Computed values

* ordered Sn0.25Ge0.5Si0.25O2 (P-1): AM05 electron effective mass 0.26 electron masses
* Rb2LiInCl6 (R-3m): vdW-DF electron effective mass 0.80 electron masses
* ordered BiSbSe1.5Te0.25S1.25 (Pm): PBEsol+D3 electron effective mass 0.32 electron masses
* YLuTaNbO8 (P2): DFT (PBE) electron effective mass 3.61 electron masses
* ordered SrSe0.25S0.75 (Pm-3m): LAK electron effective mass 0.43 electron masses
* Sb2OTe2 (C2/m), freestanding sheet, 2-layer: PBEsol+D3(BJ) electron effective mass 1.10 electron masses
* rhombohedral molybdenum disulfide, freestanding sheet, 3-layer: LAK electron effective mass 0.45 electron masses
* ordered Cs2.5Rb0.5AuGe4 (Pm): DFT (PBEsol) electron effective mass 1.01 electron masses
* Co2BrCl5 (Amm2): rev-vdW-DF2 (remark: doubtful) electron effective mass 1.69 electron masses
* Rb2CdHgF6 (Fm-3m): RPBE electron effective mass 0.42 electron masses
* ordered InSe0.5S0.5 (P-3m1), freestanding sheet, 3-layer: PBEsol+D3 electron effective mass 0.16 electron masses
* ordered Mo0.5W0.5Te2 (C2/m): r²SCAN+rVV10 (remark: doubtful) electron effective mass 0.51 electron masses
* ordered AlSb0.25As0.75 (P-43m): DFT (r2SCAN) electron effective mass 0.20 electron masses
* half-Heusler titanium cobalt antimonide: DFT (PBEsol) electron effective mass 2.07 electron masses
* cesium strontium iodide (P1): DFT (PBEsol) electron effective mass 0.33 electron masses
* ordered Mg0.75Zn0.25SiN2 (P1): BLYP electron effective mass 0.33 electron masses
* ZrPI (P3m1): AM05 electron effective mass 0.67 electron masses
* Sr4Zr3SnO12 (P4/m): DFT-LDA electron effective mass 0.49 electron masses
* Li4CaPbTa4O14 (Cmmm): DFT (PBEsol) electron effective mass 0.43 electron masses
* InSbSeTe2 (R3m), freestanding sheet, number of layers: 1: revPBE+D3(BJ) electron effective mass 0.30 electron masses
* Ag2TaNbO6 (R3): DFT (PBEsol) electron effective mass 0.66 electron masses
* ordered CdS0.2Te0.8 (Cm): PW91 electron effective mass 0.07 electron masses
* ordered AlAs0.2Sb0.3P0.5 (Pm): DFT (PBE) (remark: doubtful) electron effective mass 0.28 electron masses
* Zn6P3I2Br (P31m): DFT-LDA electron effective mass 0.18 electron masses
* ordered Sc0.6Al0.2In0.2N (Cm): DFT (PBEsol) electron effective mass 0.50 electron masses
* ordered In0.75Ga0.25Se0.75S0.25 (Cm), freestanding sheet, 2-layer: r²SCAN+D3(BJ) electron effective mass 0.20 electron masses
* CsTl3Sn2Cl12 (P-4m2): DFT-LDA electron effective mass 0.47 electron masses
* Li4H3O3Br (P21/m): r²SCAN+D3(BJ) electron effective mass 0.54 electron masses
* Sc3Ga2Al3N8 (Pm): DFT (PBEsol) electron effective mass 0.30 electron masses
* ordered Sc0.75In0.125Ga0.125N (Immm): DFT-LDA electron effective mass 0.23 electron masses
* MnP2SnSe6, sheet: DFT-LDA electron effective mass 1.07 electron masses
* ScInO3 (Pna21): SCAN electron effective mass 0.38 electron masses